Si migration along O-Si⁴⁺-O at the Si(001)/SiO$_{2}$ interface under +0.7% strain (model A, around site 31, Si-O-Si angles 161° and 148°) by HSE06 (CP2K, on relaxed structures, mesh: 1) -> final-state energy relative to the initial state of the hop -0.819 eV, activation barrier E$_{a}$ for the diffusion jump 0.968 eV
O→Si⁴⁺→O hopping pathway for O in a-SiO$_{2}$ at ε = +3.0% (structure G, site 60, θ(Si–O–Si) = 130°, 148°) by r2SCAN (VASP, relaxed) -> final-state energy relative to the initial state of the hop -1.35 eV, activation barrier E$_{a}$ for the diffusion jump 1.40 eV